Simulation summary

Crystal  Symmetry  System  Theory  Remark  Result  lab value
AlBN$_2$  Cm  -  HSE06@PBE  -  computed band gap 3.67 eV  -
ZrTiS$_2$Se$_2$  Pm  two-dimensional structure, 2L  r²SCAN  doubtful: so small a gap may close between the k-points  computed band gap 0.07 eV  -
TiSiO4  F-43m  Bi substituting for Ti, 1 in 4  PBEsol  -  net spin moment of the cell 0.999 μB; largest spin moment on one atom 0.196 μB  -
sellaite (MgF$_2$)  -  -  PW91  doubtful: it includes the strain energy of another functional's geometry  formation energy -3.56 eV/atom  formation enthalpy = -1123.4 kJ/mol (298 K)
AlGa$_3$PBi$_2$Sb  Cm  -  HSE06  doubtful: it includes the strain energy of another functional's geometry  energy of mixing from Ga4PBi2Sb and Al4PBi2Sb in the I-42m structure 2.024 meV/atom  -
NbSSe  P-3m1  Fe substituting for Nb, 1 in 8  rev-vdW-DF2  doubtful  substitution energy 1.74 eV  -
ordered Zr$_{0.5}$Ti$_{0.5}$O$_2$  I-4m2  -  PET-OMAD-S (machine-learned potential)  -  volume 12.7 Å³/atom  -
Sc$_3$CoC$_4$(010) surface  Immm  t$_{film}$ = 10.7 Å  PBE  doubtful: it includes the strain energy of another functional's geometry  surface energy 2.26 J/m2  -
Hf4TiCrN6  Cmmm  -  PET-OMat-S (machine-learned potential)  -  bulk modulus 245 GPa  -
Cu$_7$Ni  Fm-3m  neutral point defect $\mathrm{V_{Cu}}$ (next to 12 Cu), 32-atom cell, Ni-rich growth conditions  SCAN  doubtful: it includes the strain energy of another functional's geometry  formation energy 1.19 eV  -
Heusler Co$_2$MnGa  -  point defect $\mathrm{Fe_{Mn}}$, substitution level 1/8  PBEsol  -  lattice constant a 5.634 Å; mean distance from the doped site to its 8 nearest neighbours 2.428 Å; change in volume per atom 0.015 %  -
KLaTa$_2$O$_6$  Cmmm  -  PBE  -  density of states within about 0.4 eV of the Fermi level 0.262 states/eV per atom  -